r²SCAN predicts that H_i in a-Ga-Zn-O (Ga:Zn = 5:1) (hydroxyl form, q = -1, O bound to Ga/Zn at 1.86/2.15 Å, next-closest O to H 2.19 Å away) (remark: a learned potential made the glass; this method's wavenumbers just missed their lab check) has a harmonic O-H stretch wavenumber of 3627 cm-1, a O-H bond length of 0.972 Å and a Bader charge of H of 0.59 e.
r²SCAN gives hydrogen interstitial defect in amorphous In-Ga-Zn oxide of metal composition In:Ga:Zn = 3:1:1 (charge state -1, hydroxyl group, bonds O–Ga 1.93 Å, O–Zn 2.08 Å, O–In 2.22 Å, nearest H···O contact 1.59 Å) (remark: a learned potential made the glass; this method's wavenumbers just missed their lab check) a harmonic O-H stretch wavenumber of 2760 cm-1, a O-H bond length of 1.015 Å and a Bader charge of H of 0.63 e.
r²SCAN gives hydrogen interstitial defect in amorphous In-Ga-Zn oxide of metal composition In:Ga:Zn = 1:2:1 (charge: +1, species: hydroxyl, metal neighbors of O: Zn 1.94 Å, Ga 1.96 Å, Zn 2.23 Å, H to next O: 1.85 Å) (remark: a learned potential made the glass; this method's wavenumbers just missed their lab check) a harmonic O-H stretch wavenumber of 3484 cm-1, a O-H bond length of 0.978 Å and a Bader charge of H of 0.60 e.
r²SCAN predicts that interstitial H in amorphous In-Ga oxide (In:Ga = 1:5) (charge +1, as a hydroxyl whose O is bonded to In at 2.17 Å, In at 2.30 Å, In at 2.40 Å, with the next O 2.32 Å from H) (remark: a learned potential made the glass; this method's wavenumbers just missed their lab check) has a harmonic O-H stretch wavenumber of 3680 cm-1, a O-H bond length of 0.969 Å and a Bader charge of H of 0.59 e.
r²SCAN gives H_i in a-In-Sn-O (In:Sn = 9:1) (hydroxyl form, q = +1, O bound to Sn/In at 2.09/2.47 Å, next-closest O to H 2.53 Å away) (remark: a learned potential made the glass; this method's wavenumbers just missed their lab check) a harmonic O-H stretch wavenumber of 3658 cm-1, a O-H bond length of 0.972 Å and a Bader charge of H of 0.59 e.
r²SCAN predicts that H_i in a-In-Zn-O (In:Zn = 2:1) (charge -1, H bonded to an O whose In neighbours lie at 2.17 and 2.20 Å, next O at 2.06 Å from the H) (remark: a learned potential made the glass; this method's wavenumbers just missed their lab check) has a harmonic O-H stretch wavenumber of 3625 cm-1, a O-H bond length of 0.972 Å and a Bader charge of H of 0.58 e.
r²SCAN gives interstitial H in loosely packed, low-density amorphous InGaZnO4 (5.53 g/cm³) (q = -1, H attached to an O that binds In at 2.20 Å, 2.38 Å and 2.50 Å, with the second-nearest O 1.77 Å from H) (remark: a learned potential made the glass; this method's wavenumbers just missed their lab check) a harmonic O-H stretch wavenumber of 3369 cm-1, a O-H bond length of 0.982 Å and a Bader charge of H of 0.60 e.
r²SCAN gives interstitial H in amorphous In-Ga-Sn oxide (In:Ga:Sn = 4:1:1) (charge -1, as a hydroxyl whose O is bonded to Ga at 1.98 Å, In at 2.24 Å, In at 2.40 Å, with the next O 1.47 Å from H) (remark: a learned potential made the glass; this method's wavenumbers just missed their lab check) a harmonic O-H stretch wavenumber of 2255 cm-1, a O-H bond length of 1.043 Å and a Bader charge of H of 0.62 e.